Calculated properties

Within r2SCAN, SrGa4Al3 in P4/mmm is found to have a nearest neighbours (Al–Al) of 2.60 Å, a nearest neighbours (Ga–Ga) of 2.62 Å, a nearest neighbours (Ga–Al) of 2.63 Å and a nearest neighbours (Sr–Ga) of 3.42 Å.
Lu2MnTiO6 in P21/c was studied in r2SCAN+U, where its distance to the next valence band of its spin equals 0.00 eV.
Within r2SCAN, IrAsSe in P213 is found to have a bulk modulus of 168 GPa.
Rh2PtIn in I4/mmm was studied in r2SCAN, where its calculated band gap with spin-orbit coupling equals 0.00 eV.
Within r2SCAN shifted to the HSE06 gap, TlSb(AsO4)2 in P-3 is found to have an onset of direct absorption at 1 per μm of 4.55 eV, a calculated onset above band gap of 0.98 eV, an onset of direct absorption at 10 per μm of 4.74 eV, a direct absorption at 589 nm of 0.00 per μm and an efficiency of an ideal solar cell 0.5 μm thick by direct absorption of 0.0 %.
ZnC in P-3m1 was studied in r2SCAN+rVV10, where its resistivity times mean free path along worst axis equals 216 ×10⁻¹⁶ Ω m².
MoFe2Ni in P4/mmm was studied in r2SCAN, where its field gradient Vzz (Ni) equals -1.70 ×10²¹ V/m², its field gradient's asymmetry (Ni) equals 0.00, its quadrupole coupling size (Ni) equals 6.66 MHz and its highest NQR line (Ni) equals 3.33 MHz.
Within r2SCAN+rVV10, Ca2TeSe in R-3m is found to have a bulk modulus of 47 GPa.
Within r2SCAN+U, ferric selenite in P63/m is found to have an electrons per atom (filled shells, Fe 3d) of 5.6, a band centre from the valence band top (filled shells, Fe 3d) of -5.62 eV, an electrons per atom (filled shells, Se 4p) of 2.1, a band centre from the valence band top (filled shells, Se 4p) of -4.75 eV, an electrons per atom (filled shells, O 2p) of 5.0 and a band centre from the valence band top (filled shells, O 2p) of -2.71 eV.
Within r2SCAN+rVV10, TlCaBrCl2 in Cmcm is found to have an electron density of states mass of 0.54 m_e, an effective density of conduction states at 300 K of 1e+19 per cm³, a distance to the next conduction band of 0.74 eV, a hole mass of 2.2 m_e, a hole density of states mass of 2.9 m_e and an effective density of valence states at 300 K of 1.3e+20 per cm³.
SmPt2Ge2 in P4/nmm was studied in r2SCAN, where its states at Fermi level with spin-orbit coupling equals 0.49 per eV per atom.
Within r2SCAN+rVV10, NaTlPuBr6 in P-31c is found to have a magnetisation of 0.15 T.